Computed values

| formula | space group | theory | result |
|---|---|---|---|
| Y6Fe2Pd | Immm | DFT-r2SCAN | magnetization M 0.00 Bohr magnetons per atom |
| As2Te5 | C2/m | r²SCAN+rVV10 | electron occupation of the 5p subshell per tellurium atom 4.0; barycentre of the filled part of the Te 5p band referenced to the Fermi energy -2.94 eV |